First-principles data

## glassy InGaZnO4, H atom (of a hydroxyl; nearest O at 0.995 and 1.66 Å; its O has Ga at 1.84 Å (which has 5 O), Zn at 2.00 Å (5 O)) at interstitial H (charge -1; as a hydroxyl; nearest metals Zn at 2.3 Å, Ga at 2.5 Å, Zn at 2.8 Å, Ga at 2.9 Å and Ga at 3.2 Å)
LAK on r2SCAN geometries results
remark: such values missed their lab check, which had only other elements; a learned potential made the glass; it may ionize in a larger cell; metals trap two of the electrons, and in HSE06 such forms are almost never as stable as charge +1; includes a lasting rearrangement of the glass
electric quadrupole coupling constant C_Q of the ²H nucleus: 0.205 MHz
EFG asymmetry parameter η: 0.09